First-principles data

[PBEsol] Cd3 Pb3 S1 Se5 (P3m1, no. 156): ΔE_f = -0.51 eV atom⁻¹